First-principles data

Q: What does r2SCAN+U give for the (111) surface plane of ferrous oxide (C2/c) (O termination above 2 Fe)?
A: The outward displacement of the outermost O atoms relative to the slab centre is 0.00 Å.

Task: estimate the r2SCAN+rVV10 result for the (001) surface plane of AsGe2Te4 (C2/m) (Te termination above As).
Answer: WF 5.1 eV